First-principles data

At the r²SCAN with HSE06 band edges level, a vanadium-site vacancy (v(V)) in zircon VLuO₄ (defect formation energy minimized over growth conditions) (remark: further charges may be stable) shows a formation energy with Fermi level in mid gap of 5.66 eV.
According to r²SCAN+rVV10, Nb₂CTeSe (space group No. 156) has an energy of formation of -0.8 eV/atom.
According to r²SCAN, Ga₂CoSc(010) (space group No. 63) (top layer Sc, then 2 Ga) has a tensile surface stress averaged over directions of 0.0 N/m.
According to r²SCAN with HSE06 band edges, Mg replacing Y (MgY) in trigonal YOF has a transition level above valence band (+2/+1) of 0.75 eV, a transition level below conduction band (+2/+1) of 5.89 eV, a transition level above valence band (+1/-1) of 1.55 eV and a transition level below conduction band (+1/-1) of 5.10 eV.
At the HSE level, a randomly mixed alloy of MgSi₀.₈₇₅Ge₀.₁₂₅N₂ (space group No. 33) shows a calculated band gap of 5.3 eV.
According to r²SCAN+rVV10 with HSE06 band edges, a Se-site vacancy (VSe) in GaAgSiSe₄ (space group No. 82) has a transition level above valence band (+2/0) of 0.41 eV, a transition level below conduction band (+2/0) of 2.23 eV, a transition level above valence band (0/-1) of 1.49 eV, a transition level below conduction band (0/-1) of 1.16 eV, a transition level above valence band (-1/-2) of 1.99 eV and a transition level below conduction band (-1/-2) of 0.65 eV.
At the r²SCAN with HSE06 band edges level, a Mo-site vacancy (VMo) in scheelite-type MoSrO₄ (space group No. 88) shows a transition level above valence band (+2/+1) of 1.28 eV, a transition level below conduction band (+2/+1) of 3.96 eV, a transition level above valence band (+1/-1) of 3.12 eV and a transition level below conduction band (+1/-1) of 2.12 eV.
At the r²SCAN level, the (102) surface of Ba2LaCu2TaO8 (space group P4/mmm) (ending in half a plane of LaO over O) shows a moment within spheres of topmost atoms (Cu) of 0.20 μB.